* tetragonal MnPd7Bi2As2 (I4/mmm, tetragonal): r²SCAN volume 19.5 Å³ per atom